Computed values

## Zr0.6Si0.4O1.71N0.19 in contact with GaN
r2SCAN meta-GGA results
remark: a learned potential made the glass
insulator density: 3.96 g/cm³
insulator's optical permittivity: 3.60

## Sc (0001)/LaScO3 (001) stack
r2SCAN+rVV10 results
spacing: 1.33 Å

## Pmmn Cu3Al(100) on Pnma TiSi(110)
r2SCAN+rVV10 results
work of separation: 2.52 J/m²
shortest distance across: 2.27 Å
contact potential: 0.559 eV

## Im-3m V(110) on I4/mcm Fe2B(211)
r2SCAN+rVV10 results
work of separation: 5.86 J/m²
shortest distance across: 2.12 Å
contact potential: 0.272 eV

## In0.125Al0.8125Ga0.0625N/GaN heterostructure, strained to GaN (0001)
HSE06 + spin-orbit coupling results
remark: this method failed a lab check: barrier for holes
hole barrier from the first layer into the second: -0.428 eV

## hexagonal Mg (10-10)/tetragonal Cu2ZnGeS4 (001) stack
r2SCAN+rVV10 results
shortest distance across: 2.41 Å
interface dipole: -0.954 eV

## 1L-MoSeTe/1L-WSeTe
HSE06 with r2SCAN's spin-orbit shift results
calculated lower sheet's gap: 1.49 eV
calculated upper sheet's gap: 1.59 eV

## rhombohedral Mn3NiZr2 (No. 166)
r2SCAN meta-GGA results
volume: 16 Å³/atom

## Fddd Sc2Se3(001) on I-42d CuGaSe2(110)
r2SCAN+rVV10 results
work of separation: 1.02 J/m²
shortest distance across: 2.42 Å
interface dipole: -0.336 eV

## monolayer ZrSe3 on Bi(0001)
r2SCAN+rVV10 with HSE06 band edges results
remark: the sheet didn't stay whole; this method failed a lab check: a barrier's change between two contacts, against spectra
electron barrier: 0.872 eV
hole barrier: 0.352 eV

## tetragonal FeF2 (001)/cubic Li3Sb (100) stack
r2SCAN+rVV10 results
work of separation: 1.67 J/m²
shortest distance across: 1.85 Å
interface dipole: 0.476 eV

## rock-salt LiH (100)/cubic Si (100) stack
r2SCAN+rVV10 results
shortest distance across: 1.53 Å
interface dipole: -1.72 eV

## tetragonal WB (001) contact to orthorhombic TiP2S6 (110)
r2SCAN+rVV10 with HSE06 band edges results
remark: this method failed a lab check: a barrier's change between two metals on one substrate
electron barrier: 0.678 eV
hole barrier: 1.65 eV

## tetragonal AsCuSiTi (No. 129)
r2SCAN meta-GGA results
shear modulus: 77 GPa
Young's modulus: 194 GPa

## cubic AlP (100)/tetragonal Bi2O2Te (112) interface, fit 3
r2SCAN+rVV10 with HSE06 band edges results
valence offset (film less substrate): -0.689 eV
conduction offset (film less substrate): 1.38 eV

## Ag (001)/AlF3 (11−20) stack
r2SCAN+rVV10 results
spacing: 2.52 Å

## tetragonal BaNb7O9 (001)/trigonal Ta2C (01-11) stack
r2SCAN+rVV10 results
work of separation: 2.09 J/m²
shortest distance across: 2.11 Å
contact potential: -1.59 eV

## 1L-phosphorene/1L-ZrSeS
r2SCAN+rVV10 with HSE06 band edges results
electron barrier from the lower sheet into the upper: 0.950 eV

## Pmc21 InGaN2(100) [wurtzite (11-20)] on Pnma SrSnO3(010)
r2SCAN+rVV10 results
work of separation: 3.29 J/m²
shortest distance across: 2.09 Å
interface dipole: 0.508 eV

## cubic V3Sb (111)/trigonal HfS2 (0001) stack
r2SCAN+rVV10 results
remark: this method failed a lab check: work of separation
work of separation: 1.77 J/m²

## cubic SrO (100)/orthorhombic Bi2SiO5 (110) interface
r2SCAN+rVV10 with HSE06 band edges results
valence offset (film less substrate): 0.327 eV
conduction offset (film less substrate): 1.36 eV

## cubic BAs (110)/cubic ScNiSb (110) interface
r2SCAN+rVV10 with HSE06 band edges results
valence offset (film less substrate): -0.601 eV
conduction offset (film less substrate): 0.793 eV

## fcc Au (110) contact to cubic TlBr (110)
r2SCAN+rVV10 with HSE06 band edges results
remark: this method failed a lab check: a barrier's change between two metals on one substrate
electron barrier: 0.626 eV
hole barrier: 1.22 eV

## 1L-antimonene/1L-BiClTe
r2SCAN+rVV10 results
binding energy: 11.4 meV/Å²
spacing: 3.76 Å
interface dipole: 0.00657 eV

## fcc Cu (100) contact to tetragonal Ga2AsP (001) [zincblende (100)]
r2SCAN+rVV10 with HSE06 band edges results
remark: this method failed a lab check: a barrier's change between two metals on one substrate
electron barrier: 1.13 eV
hole barrier: 0.633 eV

## Fm-3m CrN(100) on Pn-3m SiC2N4(100)
r2SCAN+rVV10 with HSE06 band edges results
valence offset (film less substrate): 1.48 eV
conduction offset (film less substrate): -2.46 eV

## pyrite-type PdSb2 (110)/orthorhombic TiSi (001) stack
r2SCAN+rVV10 results
work of separation: 2.07 J/m²
shortest distance across: 2.32 Å
contact potential: 0.528 eV

## Fm-3m ErAs(100) on Fm-3m PaAs(100)
r2SCAN+rVV10 results
work of separation: 2.21 J/m²
shortest distance across: 2.85 Å
contact potential: 0.791 eV

## orthorhombic lanthanum scandium oxide (No. 62)
a fit to the RPA's screening (on r2SCAN's bands) results
inverse range of the screening: 1.44 Å⁻¹

## cubic SrZrO3 (100)/cubic RbMnF3 (100) stack
r2SCAN+rVV10 results
work of separation: 1.93 J/m²
shortest distance across: 1.99 Å
interface dipole: -0.889 eV

## 1T-PdTe2 (0001)/fcc Au (111) stack, fit 2
r2SCAN+rVV10 results
work of separation: 1.24 J/m²
shortest distance across: 2.71 Å
contact potential: -0.353 eV

## hexagonal Zr5Si3 (0001)/hexagonal Mg (0001) stack
r2SCAN+rVV10 results
work of separation: 2.05 J/m²
shortest distance across: 2.75 Å
contact potential: -1.01 eV